Calculated properties

With r2SCAN meta-GGA, we obtain for P at the fcc Ir Σ5 (210)[001] symmetric tilt GB (solute on the most highly compressed Ir site, 0.83 nm² of boundary per solute atom) (remark: this method missed its lab check) a segregation energy from a substitutional site in bulk Ir (negative if bound) of -0.31 eV.